First-principles data

| Crystal | Symmetry | Case | Method | E_surf [J/m²] |
|---|---|---|---|---|
| Ga₂NAs | P3m1 | (11-20) slab, 5.4 Å film | PET-OMAD-S (machine-learned potential) | 0.4 |
| HfTiMo2Si4 | C2/m | (100) surface, 6.3 Å film | PET-OMAD-S (machine-learned potential) | 2.5 |